Simulation summary

Task: estimate the DFT-PBE result for a neutral C vacancy (site 1 of 7) in Si8C7Ge (space group Pm) (32-atom cell).
Answer: electronic density of states near the Fermi level (within about 0.4 eV) 0.098 states/eV per atom

Task: estimate the DFT-PBE result for MoSiC2 (space group P63mc).
Answer: electronic density of states near the Fermi level (within about 0.4 eV) 0.448 states/eV per atom

Q: What does DFT-PBEsol give for TiCo intermetallic (space group Pm-3m) (remark: not the ground state)?
A: The electronic density of states near the Fermi level (within about 0.4 eV) is 1.068 states/eV per atom, the spin polarization near EF is 14.75 %, the max. atomic spin moment ms is 0.688 μ_B, the ħω_p (directional average) is 5.511 eV and the orientation-averaged ρλ product is 6.039 10⁻¹⁶ Ω m².

Task: estimate the DFT (LDA) result for RuIr2NiAl4 (space group R-3m) (remark: doubtful).
Answer: electronic density of states near the Fermi level (within about 0.4 eV) 0.372 states/eV per atom

Task: estimate the TPSS result for the tantalum vanadium nitride TaVN2 (space group P3).
Answer: electronic density of states near the Fermi level (within about 0.4 eV) 0.306 states/eV per atom

Task: estimate the DFT-r2SCAN result for body-centered cubic K.
Answer: electronic density of states near the Fermi level (within about 0.4 eV) 0.743 states/eV per atom

Q: What does DFT-PBE give for a neutral Si vacancy (10-fold site) in titanium niobium silicide TiNbSi4 (space group F222) (36-atom cell)?
A: The electronic density of states near the Fermi level (within about 0.4 eV) is 0.347 states/eV per atom.

Task: estimate the DFT-r2SCAN result for a substitutional Mg impurity at the Ti site (site 3 of 3) in Ti4Nb3Al9 intermetallic (space group P4/mmm) (1 in 8).
Answer: electronic density of states near the Fermi level (within about 0.4 eV) 0.538 states/eV per atom

Task: estimate the r2SCAN+D3(BJ) result for HfPt2Se2S3Te (space group Cm) (remark: doubtful).
Answer: electronic density of states near the Fermi level (within about 0.4 eV) 0.149 states/eV per atom

Task: estimate the DFT-r2SCAN result for LiCo2 intermetallic (space group P6_3/mmc).
Answer: electronic density of states near the Fermi level (within about 0.4 eV) 0.671 states/eV per atom, spin polarization near EF -64.04 % and max. atomic spin moment ms 1.942 μ_B

Task: estimate the DFT-r2SCAN result for Bi substituting for S (next to 1 Nb and 2 W) in a sheet of NbW2S6 (1 in 30).
Answer: electronic density of states near the Fermi level (within about 0.4 eV) 0.301 states/eV per atom

Task: estimate the DFT-PBEsol result for ZrRuO4 (space group I41md).
Answer: electronic density of states near the Fermi level (within about 0.4 eV) 0.529 states/eV per atom